First-principles data

Task: estimate the GGA-PBEsol result for a (010)-oriented surface of RbNa4I5 (C2/m) (slab thickness = 9.3 Å).
Answer: ionization potential (IP) 5.56 eV

Q: What does r²SCAN+SOC give for a (110)-oriented surface of TiIrZnGa (F-43m) (slab thickness = 6.5 Å) (remark: doubtful: it includes the strain energy of another functional's geometry)?
A: The surface energy σ is 1.57 J/m2.

Task: estimate the r2SCAN meta-GGA result for Sb at the Al position in Pt3Al (P4/mbm) (1/8 substitution).
Answer: DOS within ~0.4 eV of EF 0.463 states/eV per atom

Task: estimate the r²SCAN+rVV10 result for Fe2Co (I4/mmm) (remark: doubtful: it includes the strain energy of another functional's geometry).
Answer: formation energy per atom -0.17 eV atom⁻¹

Task: estimate the GGA-PBEsol result for a (10-10)-oriented surface of Ta2AgAl3 (P6_3/mmc) (slab thickness = 4.5 Å).
Answer: work function Φ 4.48 eV

Task: estimate the HSE06+D3(BJ) result for a neutral S monovacancy (site 3 of 4) in Ta2NbWS8 (P-6m2) (pure-element reservoirs, 36-atom supercell) (remark: doubtful: it includes the strain energy of another functional's geometry).
Answer: E_f 3.25 eV

Task: estimate the r2SCAN meta-GGA result for Nb at the Zr position (site 1 of 2) in Zr3MoRu2Si3 (Cm) (1/9 substitution).
Answer: a 6.923 Å, b lattice parameter 11.79 Å, c 3.520 Å, mean dopant-site bond length (CN = 11) 2.842 Å and per-atom volume change ΔV/V0 -0.802 %

Task: estimate the DFT-LDA result for LaYGe3 (Cmcm) (remark: doubtful: it includes the strain energy of another functional's geometry).
Answer: formation energy per atom -0.77 eV atom⁻¹

Q: What does HLE17 give for a sheet of Mg3Sn5O8 (Cmm2) (1 ML) (remark: doubtful)?
A: The electron affinity is 2.89 eV.

Q: What does GGA-PBEsol give for a (110)-oriented surface of LaRhGe (I4_1md) (slab thickness = 7.6 Å)?
A: The work function Φ is 3.56 eV.

Q: What does GGA-PBEsol give for Mn at the Cr position in VCr4Al (F-43m) (1/16 substitution)?
A: The DOS within ~0.4 eV of EF is 0.614 states/eV per atom.

Q: What does r²SCAN+rVV10 give for a (11-20)-oriented surface of SrNiH6 (R-3m) (slab thickness = 4.7 Å)?
A: The surface energy σ is 0.67 J/m2.

Q: What does r2SCAN meta-GGA give for Ca5Ir3S6O6 (P-62m)?
A: The formation energy per atom is -1.42 eV atom⁻¹.

Q: What does optB86b-vdW give for a (001)-oriented surface of HfTaGe (P4/nmm) (slab thickness = 22.2 Å)?
A: The work function Φ is 3.24 eV.

Task: estimate the rVV10 result for RhPoBr (C2/m).
Answer: computed direct band gap 0.435 eV

Q: What does HISS give for a (11-20)-oriented surface of Hg4ZnSe2Te3 (R3m) (slab thickness = 8.9 Å) (remark: doubtful: it includes the strain energy of another functional's geometry)?
A: The surface energy σ is 0.12 J/m2.